At the r²SCAN level, an O atom (bonded to 1 In and 3 Zn; 3.98 Å from the defect) at an O vacancy holding two H (charge +2; as one H on metal and a hydroxyl; the missing O was bonded to 1 In and 2 Zn; nearest metals Zn at 1.9 Å, Zn at 2.0 Å, In at 2.2 Å, Zn at 2.7 Å and Zn at 3.1 Å) in amorphous indium gallium zinc oxide with an atomic ratio of In:Ga:Zn = 5:1:6 (remark: such values missed their lab check; a learned potential made the glass) shows a C_Q(¹⁷O) of -1.54 MHz and an asymmetry parameter of the nuclear quadrupole interaction of 0.62. According to HSE06 on r²SCAN geometries, an O atom (bonded to 3 Ga; 2.84 Å from the defect) at an O vacancy holding two H (charge +2; as one H on metal and a hydroxyl; the missing O was bonded to 3 Ga; nearest metals Ga at 1.8 Å, Ga at 2.1 Å, Ga at 2.1 Å, Ga at 3.1 Å and Ga at 3.6 Å) in In-Ga-O in the amorphous phase (In:Ga at. ratio 1:5) (remark: such values missed their lab check; a learned potential made the glass; the sign means little, as η is near 1) has a C_Q(¹⁷O) of -4.02 MHz. At the r²SCAN level, an O atom (bonded to 3 In and 1 Zn at 2.11 to 2.25 Å) in amorphous indium gallium zinc oxide with an atomic ratio of In:Ga:Zn = 3:2:1 (defect-free, quenched sample 7) (remark: such values missed their lab check; a learned potential made the glass) shows a C_Q(¹⁷O) of 2.89 MHz and an asymmetry parameter of the nuclear quadrupole interaction of 0.89. At the LAK on r²SCAN geometries level, an O atom (bonded to 3 In; 3.35 Å from the defect) at interstitial H (charge -1; as H on metal; nearest metals In at 1.9 Å, In at 2.0 Å, Zn at 2.5 Å, In at 3.0 Å and In at 3.6 Å) in amorphous indium gallium zinc oxide with an atomic ratio of In:Ga:Zn = 10:1:1 (remark: such values missed their lab check; a learned potential made the glass; usually not the lowest form at this charge) shows a C_Q(¹⁷O) of 4.59 MHz. According to r²SCAN, an O atom (bonded to 4 Zn; 2.78 Å from the defect) at an O vacancy with one H 3.9 Å away (charge -1; as H on metal; the missing O was bonded to 1 Ga and 3 Zn; the metals nearest to the vacant site are Zn at 1.5 Å, Zn at 1.6 Å, Zn at 1.8 Å, Zn at 2.0 Å and Zn at 3.3 Å) in Ga-Zn-O in the amorphous phase (Ga:Zn at. ratio 1:2) (remark: such values missed their lab check; a learned potential made the glass; metals trap two of the electrons, and in HSE06 such forms are almost never as stable as charge +1) has a C_Q(¹⁷O) of 3.12 MHz and an asymmetry parameter of the nuclear quadrupole interaction of 0.80. According to LAK on r²SCAN geometries, an O atom (bonded to 3 In; 2.73 Å from the defect) at an O vacancy with one H 2.5 Å away (charge -1; as H on metal; the missing O was bonded to 4 In; the metals nearest to the vacant site are In at 1.6 Å, In at 1.9 Å, In at 2.4 Å, In at 2.6 Å and Zn at 3.6 Å) in amorphous In-Zn oxide (In:Zn = 2:1) (remark: such values missed their lab check; a learned potential made the glass; it may ionize in a larger cell; metals trap two of the electrons, and in HSE06 such forms are almost never as stable as charge +1) has a C_Q(¹⁷O) of 3.39 MHz. At the HSE06 on r²SCAN geometries level, an O atom (bonded to 1 In and 2 Ga; 2.87 Å from the defect) at an O vacancy with one H 2.1 Å away (charge -1; as H on metal; the missing O was bonded to 2 In and 1 Ga; the metals nearest to the vacant site are Ga at 1.6 Å, In at 2.0 Å, In at 2.2 Å, In at 3.7 Å and Ga at 3.7 Å) in In-Ga-O in the amorphous phase (In:Ga at. ratio 1:1) (remark: such values missed their lab check; a learned potential made the glass; it may ionize in a larger cell; metals trap two of the electrons, and in HSE06 such forms are almost never as stable as charge +1) shows a C_Q(¹⁷O) of 5.56 MHz. According to LAK on r²SCAN geometries, an O atom (bonded to 3 Ga and 1 Zn; 2.83 Å from the defect) at an O vacancy holding one H (charge -1; as H on metal; the missing O was bonded to 1 In, 1 Ga and 1 Zn; nearest metals Zn at 2.2 Å, Ga at 2.2 Å, In at 2.5 Å, Ga at 2.8 Å and Zn at 3.1 Å) in amorphous indium gallium zinc oxide with an atomic ratio of In:Ga:Zn = 1:4:1 (remark: such values missed their lab check; a learned potential made the glass; it may ionize in a larger cell; metals trap two of the electrons, and in HSE06 such forms are almost never as stable as charge +1; the sign means little, as η is near 1) has a C_Q(¹⁷O) of 2.86 MHz. At the HSE06 on r²SCAN geometries level, an O atom (neighbours Ga at 1.85 Å (which has 4 O), Ga at 1.91 Å (3 O), Ga at 1.92 Å (4 O); 2.61 Å from the defect) at interstitial H (charge -1; as H on metal; nearest metals Ga at 1.5 Å, Ga at 2.2 Å, Ga at 2.7 Å, Ga at 2.8 Å and Ga at 2.9 Å) in Ga2O3 with an amorphous structure (remark: such values missed their lab check; a learned potential made the glass; usually not the lowest form at this charge) shows a C_Q(¹⁷O) of 6.00 MHz and an asymmetry parameter of the nuclear quadrupole interaction of 0.66. According to r²SCAN, an O atom (bonded to 2 In, 1 Ga and 1 Zn; 3.52 Å from the defect) at an O vacancy holding one H (charge -1; as H on metal; the missing O was bonded to 1 Ga and 3 Zn; nearest metals Zn at 1.6 Å, Zn at 1.8 Å, Ga at 1.9 Å, Zn at 2.0 Å and In at 3.4 Å) in amorphous InGaZnO4 (remark: such values missed their lab check; a learned potential made the glass; metals trap two of the electrons, and in HSE06 such forms are almost never as stable as charge +1) has a C_Q(¹⁷O) of 2.98 MHz and an asymmetry parameter of the nuclear quadrupole interaction of 0.27. At the LAK on r²SCAN geometries level, an O atom (bonded to 2 In and 2 Zn; 2.81 Å from the defect) at interstitial H (charge -1; as H on metal; nearest metals Zn at 1.7 Å, Ga at 1.8 Å, In at 2.6 Å, Ga at 3.0 Å and Zn at 3.0 Å) in amorphous In-Ga-Zn oxide (In:Ga:Zn = 2:1:3) (remark: such values missed their lab check; a learned potential made the glass; usually not the lowest form at this charge) shows a C_Q(¹⁷O) of -3.10 MHz. At the r²SCAN level, an O atom (bonded to 2 In and 2 Ga at 1.93 to 2.32 Å) (the lower in coupling of 2 such) in amorphous In-Ga oxide (In:Ga = 1:2) (defect-free, quenched sample 4) (remark: such values missed their lab check; a learned potential made the glass) shows a C_Q(¹⁷O) of 1.99 MHz and an asymmetry parameter of the nuclear quadrupole interaction of 0.63. According to r²SCAN, an O atom (bonded to 2 In and 1 Ga; 3.83 Å from the defect) at interstitial H (charge +1; as a hydroxyl; nearest metals Ga at 2.3 Å, Ga at 2.4 Å, In at 2.8 Å, Ga at 2.9 Å and In at 3.0 Å) in amorphous In-Ga-Zn oxide (In:Ga:Zn = 1:2:1) (remark: such values missed their lab check; a learned potential made the glass; includes a lasting rearrangement of the glass) has a C_Q(¹⁷O) of 5.26 MHz and an asymmetry parameter of the nuclear quadrupole interaction of 0.43. According to r²SCAN, an O atom (neighbours Ga at 1.88 Å (which has 3 O), In at 2.07 Å (5 O), In at 2.10 Å (6 O); 2.94 Å from the defect) at an O vacancy (charge 0; the missing O was bonded to 2 In, 1 Ga and 1 Zn; nearest metals Ga at 1.4 Å, In at 2.0 Å, In at 2.2 Å, Zn at 2.6 Å and Ga at 3.2 Å) in amorphous indium gallium zinc oxide with an atomic ratio of In:Ga:Zn = 3:1:1 (remark: such values missed their lab check; a learned potential made the glass; it may ionize in a larger cell) has a C_Q(¹⁷O) of 4.89 MHz and an asymmetry parameter of the nuclear quadrupole interaction of 0.15. At the r²SCAN level, an O atom (bonded to 2 In and 1 Zn at 1.92 to 2.12 Å) in In-Zn-O in the amorphous phase (In:Zn at. ratio 1:1) (defect-free, quenched sample 6) (remark: such values missed their lab check; a learned potential made the glass) shows a C_Q(¹⁷O) of 3.79 MHz and an asymmetry parameter of the nuclear quadrupole interaction of 0.11. According to LAK on r²SCAN geometries, an O atom (bonded to 2 In and 1 Ga; 3.40 Å from the defect) at interstitial H (charge -1; as H on metal; nearest metals In at 1.8 Å, In at 2.0 Å, Ga at 2.4 Å, Ga at 3.3 Å and Ga at 3.6 Å) in In-Ga-O in the amorphous phase (In:Ga at. ratio 2:1) (remark: such values missed their lab check; a learned potential made the glass; usually not the lowest form at this charge) has a C_Q(¹⁷O) of 4.84 MHz. At the LAK on r²SCAN geometries level, an O atom (bonded to 1 In and 3 Zn; 2.41 Å from the defect) at an O vacancy holding two H (charge 0; as two H on metals; the missing O was bonded to 1 In and 3 Zn; nearest metals Zn at 1.8 Å, In at 1.8 Å, Zn at 2.2 Å, Zn at 2.7 Å and In at 3.2 Å) in In-Zn-O in the amorphous phase (In:Zn at. ratio 1:2) (remark: such values missed their lab check; a learned potential made the glass) shows a C_Q(¹⁷O) of -1.88 MHz. According to r²SCAN, an O atom (bonded to 3 In; 3.34 Å from the defect) at interstitial H (charge +1; as a hydroxyl; nearest metals In at 2.6 Å, In at 2.7 Å, In at 2.8 Å, In at 2.9 Å and In at 3.0 Å) in In-Zn-O in the amorphous phase (In:Zn at. ratio 5:1) (remark: such values missed their lab check; a learned potential made the glass) has a C_Q(¹⁷O) of 5.63 MHz and an asymmetry parameter of the nuclear quadrupole interaction of 0.54. According to HSE06 on r²SCAN geometries, an O atom (bonded to 2 Ga and 2 Zn at 1.84 to 2.20 Å) in Ga-Zn-O in the amorphous phase (Ga:Zn at. ratio 1:1) (defect-free, quenched sample 7) (remark: such values missed their lab check; a learned potential made the glass; the sign means little, as η is near 1) has a C_Q(¹⁷O) of -2.98 MHz. At the r²SCAN level, an O atom (bonded to 1 In and 3 Zn; 3.45 Å from the defect) at an O vacancy (charge 0; the missing O was bonded to 1 In and 3 Zn; nearest metals Zn at 1.6 Å, Zn at 2.1 Å, Zn at 2.3 Å, In at 2.6 Å and Zn at 3.3 Å) in amorphous In-Zn oxide (In:Zn = 1:5) (remark: such values missed their lab check; a learned potential made the glass; the sign means little, as η is near 1) shows a C_Q(¹⁷O) of 2.24 MHz and an asymmetry parameter of the nuclear quadrupole interaction of 0.95. At the r²SCAN level, an O atom (bonded to 1 Ga and 3 Zn; 2.79 Å from the defect) at an O vacancy with one H 4.2 Å away (charge -1; as H on metal; the missing O was bonded to 1 In and 3 Zn; the metals nearest to the vacant site are Ga at 1.5 Å, In at 1.8 Å, Zn at 2.5 Å, Zn at 2.6 Å and Zn at 3.3 Å) in amorphous In-Ga-Zn oxide (In:Ga:Zn = 1:1:4) (remark: such values missed their lab check; a learned potential made the glass; metals trap two of the electrons, and in HSE06 such forms are almost never as stable as charge +1) shows a C_Q(¹⁷O) of 2.73 MHz and an asymmetry parameter of the nuclear quadrupole interaction of 0.37. At the HSE06 on r²SCAN geometries level, an O atom (bonded to 3 Ga at 1.84 to 1.95 Å) in amorphous Ga-Zn oxide (Ga:Zn = 2:1) (defect-free, quenched sample 5) (remark: such values missed their lab check; a learned potential made the glass) shows a C_Q(¹⁷O) of 6.05 MHz. At the HSE06 on r²SCAN geometries level, an O atom (bonded to 4 In; 2.87 Å from the defect) at interstitial H (charge +1; as a hydroxyl; nearest metals In at 2.5 Å, In at 2.6 Å, In at 2.7 Å, In at 2.8 Å and In at 2.9 Å) in In2O3 with an amorphous structure (remark: such values missed their lab check; a learned potential made the glass) shows a C_Q(¹⁷O) of -3.02 MHz. At the HSE06 on r²SCAN geometries level, an O atom (bonded to 2 In and 1 Ga; to 1 In and 2 Ga without the defect; 3.99 Å from the defect) at an O vacancy (charge +2; the missing O was bonded to 2 In, 1 Ga and 1 Zn; nearest metals In at 2.1 Å, Ga at 2.2 Å, In at 2.3 Å, Zn at 2.6 Å and In at 3.2 Å) in amorphous indium gallium zinc oxide with an atomic ratio of In:Ga:Zn = 2:3:1 (remark: such values missed their lab check; a learned potential made the glass) shows a C_Q(¹⁷O) of 6.46 MHz. According to HSE06 on r²SCAN geometries, an O atom (bonded to 4 In; to 3 In without the defect; 2.77 Å from the defect) at an O vacancy with one H 2.3 Å away (charge -1; as H on metal; the missing O was bonded to 3 In; the metals nearest to the vacant site are In at 1.3 Å, In at 2.0 Å, In at 2.5 Å, In at 3.7 Å and In at 3.8 Å) in In-Ga-O in the amorphous phase (In:Ga at. ratio 3:1) (remark: such values missed their lab check; a learned potential made the glass; the structure isn't a minimum in HSE06; it may ionize in a larger cell; metals trap two of the electrons, and in HSE06 such forms are almost never as stable as charge +1) has a C_Q(¹⁷O) of 1.74 MHz. At the r²SCAN level, an O atom (bonded to 3 Ga; 3.19 Å from the defect) at interstitial H (charge +1; as a hydroxyl; nearest metals Ga at 2.3 Å, Ga at 2.4 Å, Ga at 2.6 Å, Zn at 2.6 Å and Ga at 3.1 Å) in Ga-Zn-O in the amorphous phase (Ga:Zn at. ratio 5:1) (remark: such values missed their lab check; a learned potential made the glass) shows a C_Q(¹⁷O) of 6.70 MHz and an asymmetry parameter of the nuclear quadrupole interaction of 0.42. At the HSE06 on r²SCAN geometries level, an O atom (bonded to 1 In and 2 Zn at 1.89 to 2.02 Å) in amorphous indium gallium zinc oxide with an atomic ratio of In:Ga:Zn = 1:3:6 (defect-free, quenched sample 7) (remark: such values missed their lab check; a learned potential made the glass) shows a C_Q(¹⁷O) of 4.75 MHz. According to LAK on r²SCAN geometries, an O atom (bonded to 3 In and 1 Zn; 3.30 Å from the defect) at an O vacancy with one H 3.0 Å away (charge -1; as H on metal; the missing O was bonded to 1 Ga and 2 Zn; the metals nearest to the vacant site are Ga at 1.6 Å, Zn at 1.7 Å, Zn at 2.0 Å, Zn at 3.0 Å and Zn at 3.2 Å) in amorphous indium gallium zinc oxide with an atomic ratio of In:Ga:Zn = 5:1:3 (remark: such values missed their lab check; a learned potential made the glass; it may ionize in a larger cell; metals trap two of the electrons, and in HSE06 such forms are almost never as stable as charge +1) has a C_Q(¹⁷O) of 1.56 MHz. According to HSE06 on r²SCAN geometries, an O atom (bonded to 4 In at 2.10 to 2.46 Å) in amorphous indium gallium zinc oxide with an atomic ratio of In:Ga:Zn = 4:1:1 (defect-free, quenched sample 6) (remark: such values missed their lab check; a learned potential made the glass; the sign means little, as η is near 1) has a C_Q(¹⁷O) of 1.46 MHz. According to LAK on r²SCAN geometries, an O atom (bonded to 2 In, 1 Ga and 1 Zn; to 2 In and 1 Ga without the defect; 2.94 Å from the defect) at an O vacancy holding two H (charge 0; as two H on metals; the missing O was bonded to 1 In, 1 Ga and 1 Zn; nearest metals Ga at 1.7 Å, Zn at 2.1 Å, In at 2.2 Å, Zn at 3.4 Å and Ga at 3.5 Å) in amorphous indium gallium zinc oxide with an atomic ratio of In:Ga:Zn = 2:1:2 (remark: such values missed their lab check; a learned potential made the glass) has a C_Q(¹⁷O) of -2.80 MHz.